When As1 Ga2 O8 Ta1 [Cmmm] (biaxial ε_∥ = -2.4%, (010) plane) is calculated with DFT (PBEsol), the lowest zone-center optical phonon frequency (negative if imaginary) is -100.8 cm⁻¹, the orientationally averaged electronic relative permittivity ε_r,∞ is 4.846 and the mean long-wavelength refractive index is 2.201.

We ran DFT-LDA on VRh3 [Pm-3m] (+2.4% uniaxial strain along [001], other dimensions held) and found that its lowest zone-center optical phonon frequency (negative if imaginary) is 102.0 cm⁻¹.

When Hf4AuC2As [P-6m2] is calculated with PET-OMat-S (machine-learned potential), the lowest zone-center optical phonon frequency (negative if imaginary) is 57.23 cm⁻¹.

When ordered Al0.25In0.75N [P-43m] (lattice parameters set to ScIn3N4 values) is calculated with GFN1-xTB (tight binding), the lowest zone-center optical phonon frequency (negative if imaginary) is 51.63 cm⁻¹.